Within r2SCAN+rVV10, the reaction Si-C + HF → Si-F + H-C of one molecule with one Si-C bond in amorphous SiOCN with 11 at.% H (Si40O40N18C10H14 model) (at one 1.98 Å bond picked for a low product, with the attacked Si bonded to 3 O and 1 C, and the leaving C to 2 H and 2 Si at angles of 101°, 102° and 140° to the bond, at the transition state) (remark: the glass is a bond-switching model) is found to have an imaginary wavenumber with the rest of the glass held still of 243 cm-1, a distance from the attacked Si to the leaving C of 2.17 Å, a distance from the attacked Si to the molecule's F of 2.17 Å, a distance from the molecule's F to the transferred H of 1.07 Å and a distance from the leaving C to the transferred H of 1.46 Å.
Within r2SCAN+rVV10, the reaction P-O + H2 → P-H + H-O of one molecule with one P-O bond in B/P co-doped amorphous silica (3 B and 2 P per 14 Si, Si28B6P4O75 supercell) (at one 1.57 Å bond picked for a low product, with the attacked P bonded to 4 O, and the leaving O to 1 P and 1 Si at an angle of 163° to the bond, at the transition state) (remark: the glass is a bond-switching model; the highest of 2 saddles; the H passes by way of another atom; a higher saddle may lie on the way) is found to have an imaginary wavenumber with the rest of the glass held still of 1462 cm-1, a distance from the attacked P to the leaving O of 1.56 Å, a distance from the attacked P to the molecule's attacking H of 1.86 Å, a distance from the molecule's attacking H to the transferred H of 1.11 Å and a distance from the leaving O to the transferred H of 2.63 Å.
The reaction S-S + HF → S-F + H-S of one molecule with one S-S bond in a-GeS2 (at one 2.05 Å bond picked for a low transition state and as typical, with the attacked S bonded to 1 S and 1 Ge, and the leaving S to 1 S and 1 Ge at an angle of 100° to the bond, at the transition state) was studied in r2SCAN+rVV10 (remark: a learned potential made the glass; other bonds change too; the highest of 2 saddles; a higher saddle may lie on the way), where its imaginary wavenumber with the rest of the glass held still equals 149 cm-1, its distance from the attacked S to the leaving S equals 3.40 Å, its distance from the attacked S to the molecule's F equals 1.97 Å, its distance from the molecule's F to the transferred H equals 2.63 Å and its distance from the leaving S to the transferred H equals 1.35 Å.
The reaction Si-H + H2 → Si-H + H2 of one molecule with one Si-H bond in hydrogenated amorphous silicon nitride (SiN:H) with 20% H (modelled as Si44N62H26) (at one 1.47 Å bond picked for a low product, with the attacked Si bonded to 1 H and 3 N, and the leaving H to 1 Si, at the transition state) was studied in r2SCAN+rVV10 (remark: the glass is a bond-switching model; other bonds change too), where its imaginary wavenumber with the rest of the glass held still equals 1307 cm-1, its distance from the attacked Si to the leaving H equals 1.72 Å, its distance from the attacked Si to the molecule's attacking H equals 1.65 Å, its distance from the molecule's attacking H to the transferred H equals 1.16 Å and its distance from the leaving H to the transferred H equals 0.99 Å.
Within r2SCAN+rVV10, the reaction Si-H + CH3OH → Si-OCH3 + H2 of one molecule with one Si-H bond in hydrogenated amorphous silicon carbonitride (SiCN:H) with 39% H (modelled as Si36N22C28H54) (at one 1.49 Å bond picked as typical, with the attacked Si bonded to 1 H, 2 N and 1 C, and the leaving H to 1 Si, at the transition state) (remark: the glass is a bond-switching model) is found to have an imaginary wavenumber with the rest of the glass held still of 1093 cm-1, a distance from the attacked Si to the leaving H of 1.76 Å, a distance from the attacked Si to the molecule's O of 1.95 Å, a distance from the molecule's O to the transferred H of 1.21 Å and a distance from the leaving H to the transferred H of 1.00 Å.
The reaction Si-N + HF → Si-F + H-N of one molecule with one Si-N bond in amorphous SiBCN with 8 at.% H (Si28B24N54C8H10 model) (at one 1.8 Å bond picked for a low transition state, with the attacked Si bonded to 3 N and 1 C, and the leaving N to 3 Si at angles of 100° and 107° to the bond, at the transition state) was studied in r2SCAN+rVV10 (remark: the glass is a bond-switching model; the attacked bond doesn't fully break), where its imaginary wavenumber with the rest of the glass held still equals 169 cm-1, its distance from the attacked Si to the leaving N equals 1.89 Å, its distance from the attacked Si to the molecule's F equals 2.42 Å, its distance from the molecule's F to the transferred H equals 1.45 Å and its distance from the leaving N to the transferred H equals 1.10 Å.
Within r2SCAN+rVV10, the reaction Si-O + HF → Si-F + H-O of one molecule with one Si-O bond in a-SiO2 (one 1.63 Å bond taken as typical, in a 126° Si–O–Si linkage with 4 O on the attacked Si and 2 Si on the leaving-group O, on reaching the transition state) (remark: a learned potential made the glass; the highest of 2 saddles) is found to have an imaginary wavenumber with the rest of the glass held still of 390 cm-1, a distance from the attacked Si to the leaving O of 1.79 Å, a distance from the attacked Si to the molecule's F of 1.90 Å, a distance from the molecule's F to the transferred H of 1.29 Å and a distance from the leaving O to the transferred H of 1.10 Å.
The reaction Si-CH3 + HBr → Si-Br + CH4 of one molecule with one Si-CH3 bond in OSG (SiCOH) with two methyl groups per three Si atoms (modeled as Si27C18O45H54) (transition-state geometry for breaking one typical 1.83 Å bond joining the target Si (neighbors: 3 O, 1 C) to the leaving C (neighbors: 3 H, 1 Si, angles to this bond 109°, 110° and 113°)) was studied in r2SCAN+rVV10 (remark: the glass is a bond-switching model; other bonds change too), where its imaginary wavenumber with the rest of the glass held still equals 208 cm-1, its distance from the attacked Si to the leaving C equals 2.20 Å, its distance from the attacked Si to the molecule's Br equals 2.80 Å, its distance from the molecule's Br to the transferred H equals 2.03 Å and its distance from the leaving C to the transferred H equals 1.20 Å.
The reaction Si-OH + H2O → Si-OH + H2O of one molecule with one Si-OH bond in amorphous Si36O75H6 cell representing SiO2 with one OH per six silicon atoms (at one 1.62 Å bond picked for a low product, with the attacked Si bonded to 4 O, and the leaving O to 1 H and 1 Si at an angle of 116° to the bond, at the transition state) was studied in r2SCAN+rVV10 (remark: the glass is a bond-switching model; leaves out any barrier to the bond's final parting), where its imaginary wavenumber with the rest of the glass held still equals 948 cm-1, its distance from the attacked Si to the leaving O equals 1.84 Å, its distance from the attacked Si to the molecule's O equals 1.77 Å, its distance from the molecule's O to the transferred H equals 1.20 Å and its distance from the leaving O to the transferred H equals 1.22 Å.
Within r2SCAN+rVV10, the reaction Si-F + H2 → Si-H + HF of one molecule with one Si-F bond in FSG dielectric (SiOF) with [F] = 7 at.% (Si36F8O68) (at one 1.59 Å bond picked for a low transition state, with the attacked Si bonded to F at 1.59, O at 1.60, O at 1.60 and O at 1.62 Å, and the leaving F to 1 Si, at the transition state) (remark: the glass is a bond-switching model) is found to have an imaginary wavenumber with the rest of the glass held still of 764 cm-1, a distance from the attacked Si to the leaving F of 2.01 Å, a distance from the attacked Si to the molecule's attacking H of 1.66 Å, a distance from the molecule's attacking H to the transferred H of 0.94 Å and a distance from the leaving F to the transferred H of 1.25 Å.
The reaction Si-O + HF → Si-F + H-O of one molecule with one Si-O bond in amorphous SiOₓ with x = 1.75 (modelled as Si40O70) (at one 1.65 Å bond picked for a low transition state, with the attacked Si bonded to 3 O and 1 Si, and the leaving O to 2 Si at an angle of 135° to the bond, at the transition state) was studied in r2SCAN+rVV10 (remark: the glass is a bond-switching model), where its imaginary wavenumber with the rest of the glass held still equals 540 cm-1, its distance from the attacked Si to the leaving O equals 1.81 Å, its distance from the attacked Si to the molecule's F equals 2.03 Å, its distance from the molecule's F to the transferred H equals 1.26 Å and its distance from the leaving O to the transferred H equals 1.13 Å.
The reaction Si-H + HF → Si-F + H2 of one molecule with one Si-H bond in a-SiC:H with 42 at.% H (modeled as Si40C44H60) (at one 1.49 Å bond picked for a low transition state, with the attacked Si bonded to H at 1.49, C at 1.86, C at 1.90 and C at 1.92 Å, and the leaving H to 1 Si, at the transition state) was studied in r2SCAN+rVV10 (remark: the glass is a bond-switching model), where its imaginary wavenumber with the rest of the glass held still equals 721 cm-1, its distance from the attacked Si to the leaving H equals 1.72 Å, its distance from the attacked Si to the molecule's F equals 2.11 Å, its distance from the molecule's F to the transferred H equals 1.30 Å and its distance from the leaving H to the transferred H equals 0.90 Å.
The reaction As-Se + H2O → As-OH + H-Se of one molecule with one As-Se bond in a-As2Se3 (at one 2.4 Å bond picked as typical, with the attacked As bonded to 3 Se, and the leaving Se to 1 Se and 1 As at an angle of 97° to the bond, at the transition state) was studied in r2SCAN+rVV10 (remark: a learned potential made the glass), where its imaginary wavenumber with the rest of the glass held still equals 725 cm-1, its distance from the attacked As to the leaving Se equals 3.44 Å, its distance from the attacked As to the molecule's O equals 1.96 Å, its distance from the molecule's O to the transferred H equals 1.23 Å and its distance from the leaving Se to the transferred H equals 1.75 Å.
The reaction Si-C + H2O → Si-OH + H-C of one molecule with one Si-C bond in amorphous silicon oxycarbide with 9% C and no H (modelled as Si42C10O64) (at one 1.87 Å bond picked as typical, with the attacked Si bonded to 2 O and 2 C, and the leaving C to 4 Si at angles of 101°, 105° and 127° to the bond, at the transition state) was studied in r2SCAN+rVV10 (remark: the glass is a bond-switching model), where its imaginary wavenumber with the rest of the glass held still equals 879 cm-1, its distance from the attacked Si to the leaving C equals 2.25 Å, its distance from the attacked Si to the molecule's O equals 1.80 Å, its distance from the molecule's O to the transferred H equals 1.27 Å and its distance from the leaving C to the transferred H equals 1.30 Å.
The reaction Si-C + HF → Si-F + H-C of one molecule with one Si-C bond in organosilicate glass (SiCOH) with 25% of the bridging O atoms replaced by CH2 (Si32C16O48H32 supercell) (transition-state geometry for breaking one typical 1.86 Å bond joining the target Si (neighbors: 2 O, 2 C) to the leaving C (neighbors: 2 H, 2 Si, angles to this bond 107°, 110° and 115°)) was studied in r2SCAN+rVV10 (remark: the glass is a bond-switching model), where its imaginary wavenumber with the rest of the glass held still equals 483 cm-1, its distance from the attacked Si to the leaving C equals 2.15 Å, its distance from the attacked Si to the molecule's F equals 2.01 Å, its distance from the molecule's F to the transferred H equals 1.29 Å and its distance from the leaving C to the transferred H equals 1.24 Å.
The reaction Si-N + NH3 → Si-NH2 + H-N of one molecule with one Si-N bond in SiN:H (Si-rich, amorphous, H content 13 at.%, model Si52N56H16) (at one 1.75 Å bond picked for a low transition state, with the attacked Si bonded to 3 N and 1 Si, and the leaving N to 1 H and 2 Si at angles of 109° and 123° to the bond, at the transition state) was studied in r2SCAN+rVV10 (remark: the glass is a bond-switching model; the attacked bond doesn't fully break), where its imaginary wavenumber with the rest of the glass held still equals 1256 cm-1, its distance from the attacked Si to the leaving N equals 2.03 Å, its distance from the attacked Si to the molecule's N equals 1.86 Å, its distance from the molecule's N to the transferred H equals 1.36 Å and its distance from the leaving N to the transferred H equals 1.24 Å.
Within r2SCAN+rVV10, the reaction Si-N + H2O → Si-OH + H-N of one molecule with one Si-N bond in a-Hf2Si2O5N2 (at one 1.69 Å bond picked for a low transition state, with the attacked Si bonded to 3 O and 1 N, and the leaving N to 1 Si and 3 Hf at angles of 95°, 97° and 138° to the bond, at the transition state) (remark: a learned potential made the glass; other bonds change too; the attacked bond doesn't fully break) is found to have an imaginary wavenumber with the rest of the glass held still of 691 cm-1, a distance from the attacked Si to the leaving N of 1.74 Å, a distance from the attacked Si to the molecule's O of 2.63 Å, a distance from the molecule's O to the transferred H of 1.20 Å and a distance from the leaving N to the transferred H of 1.33 Å.
Within r2SCAN+rVV10, the reaction Si-O + HBr → Si-Br + H-O of one molecule with one Si-O bond in phosphosilicate glass with one P to eight Si (modelled as Si32P4O74) (at one 1.61 Å bond picked as typical, with the attacked Si bonded to 4 O, and the leaving O to 2 Si at an angle of 158° to the bond, at the transition state) (remark: the glass is a bond-switching model) is found to have an imaginary wavenumber with the rest of the glass held still of 47 cm-1, a distance from the attacked Si to the leaving O of 1.93 Å, a distance from the attacked Si to the molecule's Br of 2.51 Å, a distance from the molecule's Br to the transferred H of 2.10 Å and a distance from the leaving O to the transferred H of 1.01 Å.
The reaction Zr-O + H2O → Zr-OH + H-O of one molecule with one Zr-O bond in a-ZrSiO4 (at the barrier top, for one 2.07 Å bond chosen for a low TS, joining the attacked Zr (5 O neighbours) and the leaving O (3 Zr neighbours, at 99° and 155° to the bond)) was studied in r2SCAN+rVV10 (remark: a learned potential made the glass; other bonds change too; the attacked bond doesn't fully break), where its imaginary wavenumber with the rest of the glass held still equals 635 cm-1, its distance from the attacked Zr to the leaving O equals 2.21 Å, its distance from the attacked Zr to the molecule's O equals 2.41 Å, its distance from the molecule's O to the transferred H equals 1.21 Å and its distance from the leaving O to the transferred H equals 1.24 Å.
The reaction Hf-O + H2 → Hf-H + H-O of one molecule with one Hf-O bond in a-HfSiO4 (at the top of the reaction barrier for one typical 2.06 Å bond, first shell of the attacked Hf: 6 O, of the leaving O: 3 Hf at 111° and 115° to the bond) was studied in r2SCAN+rVV10 (remark: a learned potential made the glass; other bonds change too; the attacked bond doesn't fully break), where its imaginary wavenumber with the rest of the glass held still equals 381 cm-1, its distance from the attacked Hf to the leaving O equals 2.21 Å, its distance from the attacked Hf to the molecule's attacking H equals 3.16 Å, its distance from the molecule's attacking H to the transferred H equals 1.57 Å and its distance from the leaving O to the transferred H equals 1.01 Å.
Within r2SCAN+rVV10, the reaction Si-O + HF → Si-F + H-O of one molecule with one Si-O bond in BSG (Si30B8O72, B:Si = 4:15) (at the saddle point, for one site chosen for a low-lying TS (bond length 1.63 Å, attacked Si neighbors: 4 O, leaving O neighbors: 2 Si, Si–O–Si angle: 133°)) (remark: the glass is a bond-switching model) is found to have an imaginary wavenumber with the rest of the glass held still of 445 cm-1, a distance from the attacked Si to the leaving O of 1.79 Å, a distance from the attacked Si to the molecule's F of 1.97 Å, a distance from the molecule's F to the transferred H of 1.26 Å and a distance from the leaving O to the transferred H of 1.12 Å.
The reaction Ta-O + H2 → Ta-H + H-O of one molecule with one Ta-O bond in a-Ta2O5 (one 1.95 Å bond taken as typical, in a 145° Ta–O–Ta linkage with 6 O on the attacked Ta and 2 Ta on the leaving-group O, on reaching the transition state) was studied in r2SCAN+rVV10 (remark: a learned potential made the glass; other bonds change too; reducing the cations instead may be far more favourable; the attacked bond doesn't fully break; a higher saddle may lie on the way; the search may have missed a lower form), where its imaginary wavenumber with the rest of the glass held still equals 370 cm-1, its distance from the attacked Ta to the leaving O equals 2.16 Å, its distance from the attacked Ta to the molecule's attacking H equals 1.91 Å, its distance from the molecule's attacking H to the transferred H equals 3.64 Å and its distance from the leaving O to the transferred H equals 1.20 Å.
The reaction Si-O + NH3 → Si-NH2 + H-O of one molecule with one Si-O bond in methylated silica glass (SiCOH) with three Si atoms per methyl group (simulation cell Si30C10O55H30) (at one 1.63 Å bond picked for a low product, with the attacked Si bonded to 3 O and 1 C, and the leaving O to 2 Si at an angle of 151° to the bond, at the transition state) was studied in r2SCAN+rVV10 (remark: the glass is a bond-switching model), where its imaginary wavenumber with the rest of the glass held still equals 77 cm-1, its distance from the attacked Si to the leaving O equals 2.30 Å, its distance from the attacked Si to the molecule's N equals 1.86 Å, its distance from the molecule's N to the transferred H equals 1.10 Å and its distance from the leaving O to the transferred H equals 1.46 Å.
Within r2SCAN+rVV10, the reaction Si-N + NH3 → Si-NH2 + H-N of one molecule with one Si-N bond in a-Si2N2O (at one 1.87 Å bond picked for a low product, with the attacked Si bonded to 1 O and 3 N, and the leaving N to 3 Si at angles of 89° and 153° to the bond, at the transition state) (remark: a learned potential made the glass; the highest of 2 saddles) is found to have an imaginary wavenumber with the rest of the glass held still of 1402 cm-1, a distance from the attacked Si to the leaving N of 2.75 Å, a distance from the attacked Si to the molecule's N of 1.81 Å, a distance from the molecule's N to the transferred H of 1.31 Å and a distance from the leaving N to the transferred H of 1.43 Å.
Within r2SCAN+rVV10, the reaction Si-O + HF → Si-F + H-O of one molecule with one Si-O bond in methylated silica glass (SiCOH) with equal numbers of methyl groups and Si atoms (simulation cell Si22C22O33H66) (at the TS geometry for scission of a representative 1.63 Å bond in a 148° Si–O–Si linkage, attacked Si attached to 3 O and 1 C, leaving-group O to 2 Si) (remark: the glass is a bond-switching model; a higher saddle may lie on the way) is found to have an imaginary wavenumber with the rest of the glass held still of 93 cm-1, a distance from the attacked Si to the leaving O of 1.82 Å, a distance from the attacked Si to the molecule's F of 1.95 Å, a distance from the molecule's F to the transferred H of 1.36 Å and a distance from the leaving O to the transferred H of 1.06 Å.
The reaction Ti-O + NH3 → Ti-NH2 + H-O of one molecule with one Ti-O bond in a-TiO2 (one 1.82 Å bond taken as typical, in a 146° Ti–O–Ti linkage with 5 O on the attacked Ti and 2 Ti on the leaving-group O, on reaching the transition state) was studied in r2SCAN+rVV10 (remark: a learned potential made the glass; other bonds change too; the attacked bond doesn't fully break), where its imaginary wavenumber with the rest of the glass held still equals 665 cm-1, its distance from the attacked Ti to the leaving O equals 2.01 Å, its distance from the attacked Ti to the molecule's N equals 2.30 Å, its distance from the molecule's N to the transferred H equals 1.46 Å and its distance from the leaving O to the transferred H equals 1.12 Å.
The reaction Zr-O + NH3 → Zr-NH2 + H-O of one molecule with one Zr-O bond in a-ZrO2 (at the top of the reaction barrier for one typical 2.05 Å bond, first shell of the attacked Zr: 7 O, of the leaving O: 3 Zr at 98° and 140° to the bond) was studied in r2SCAN+rVV10 (remark: a learned potential made the glass; other bonds change too; the attacked bond doesn't fully break), where its imaginary wavenumber with the rest of the glass held still equals 1233 cm-1, its distance from the attacked Zr to the leaving O equals 2.15 Å, its distance from the attacked Zr to the molecule's N equals 2.53 Å, its distance from the molecule's N to the transferred H equals 1.33 Å and its distance from the leaving O to the transferred H equals 1.23 Å.
The reaction Hf-O + NH3 → Hf-NH2 + H-O of one molecule with one Hf-O bond in a-HfO2 (at one 3.55 Å bond picked for a low transition state, with the attacked Hf bonded to 6 O, and the leaving O to 3 Hf at angles of 85°, 95° and 126° to the bond, at the transition state) was studied in r2SCAN+rVV10 (remark: a learned potential made the glass; other bonds change too; the attacked bond doesn't fully break), where its imaginary wavenumber with the rest of the glass held still equals 918 cm-1, its distance from the attacked Hf to the leaving O equals 3.32 Å, its distance from the attacked Hf to the molecule's N equals 2.27 Å, its distance from the molecule's N to the transferred H equals 1.29 Å and its distance from the leaving O to the transferred H equals 1.27 Å.
Within r2SCAN+rVV10, the reaction Si-Si + HF → Si-F + H-Si of one molecule with one Si-Si bond in amorphous Si44O66 cell representing SiOₓ at x = 1.5 (at one 2.42 Å bond picked for a low transition state, with the attacked Si bonded to 2 O and 2 Si, and the leaving Si to 2 O and 2 Si at angles of 101°, 105° and 125° to the bond, at the transition state) (remark: the glass is a bond-switching model; other bonds change too) is found to have an imaginary wavenumber with the rest of the glass held still of 849 cm-1, a distance from the attacked Si to the leaving Si of 2.78 Å, a distance from the attacked Si to the molecule's F of 2.45 Å, a distance from the molecule's F to the transferred H of 1.32 Å and a distance from the leaving Si to the transferred H of 1.76 Å.
The reaction C=C + H2O → C(OH)-CH of one molecule with one C=C bond in hydrogenated amorphous carbon (a-C:H, 36 at.% H, C96H54 cell) (at one 1.34 Å bond picked as typical, with the attacked C bonded to 1 H and 2 C, and the double bond's other C to 3 C at angles of 117° and 126° to the bond, at the transition state) was studied in r2SCAN+rVV10 (remark: the glass is a bond-switching model), where its imaginary wavenumber with the rest of the glass held still equals 142 cm-1, its distance from the attacked C to the double bond's other C equals 1.42 Å, its distance from the attacked C to the molecule's O equals 2.22 Å, its distance from the molecule's O to the transferred H equals 1.71 Å and its distance from the double bond's other C to the transferred H equals 1.16 Å.